TeS2 [R-3m] was studied in HSE06+D3, where its ΔH$_f$ equals 0.14 eV per atom.
Within r2SCAN+U, sodium cerium nickel oxide (Na$_2$CeNiO$_4$) [P4$_1$22] is found to have a ΔH$_f$ of -2.32 eV per atom.
BaLaY$_3$Si$_3$O$_{13}$ [P$\bar{1}$] was studied in r2SCAN meta-GGA, where its ΔH$_f$ equals -3.54 eV per atom.
Within HSE06 hybrid DFT, bismuth tantalum vanadium sulfide (Bi$_2$Ta$_3$V$_3$S$_{12}$) [Amm2] is found to have a ΔH$_f$ of -1.04 eV per atom.
TlPbZrNbO$_6$ [R3m] was studied in r2SCAN meta-GGA, where its ΔH$_f$ equals -2.50 eV per atom.
Within r2SCAN+U, copper magnesium oxide (CuMg$_5$O$_6$) [C2/m] is found to have a ΔH$_f$ of -2.66 eV per atom.
Al$_4$SiC$_2$ [Fd$\bar{3}$m] was studied in r2SCAN meta-GGA, where its ΔH$_f$ equals -0.07 eV per atom.
CuSbTe2 [Pnma] was studied in r2SCAN+rVV10, where its ΔH$_f$ equals -0.08 eV per atom.
OsRh3Be16Al4 [P3m1] was studied in r2SCAN meta-GGA, where its ΔH$_f$ equals -0.54 eV per atom.
Experiment gives Na2Si2O5 (phase not stated) a formation enthalpy of -2470.1 kJ/mol (298.15 K, solution calorimetry). Na$_2$Si$_2$O$_5$ [P2$_1$] was studied in r2SCAN meta-GGA, where its ΔH$_f$ equals -2.72 eV per atom.
In the lab, MgWO4 (P2/c) shows a formation enthalpy of -345.2 kcal/mol (298 K). magnesium tungsten oxide (MgWO$_4$) [Cmmm] was studied in r2SCAN meta-GGA, where its ΔH$_f$ equals -2.50 eV per atom.
Within r2SCAN meta-GGA, Mn10FeGe9N20 [I-4] is found to have a ΔH$_f$ of -0.39 eV per atom.
Within r2SCAN meta-GGA, baddeleyite-type NbON [P2$_1$/c] is found to have a ΔH$_f$ of -2.00 eV per atom.
Within r2SCAN meta-GGA, pyrite-type PtP$_2$ is found to have a ΔH$_f$ of -0.79 eV per atom.
titanium vanadium oxide (TiV$_2$O$_7$) [P1] was studied in r2SCAN+U, where its ΔH$_f$ equals -2.54 eV per atom.
ScOI [P21/c] was studied in r2SCAN+rVV10, where its ΔH$_f$ equals -2.83 eV per atom.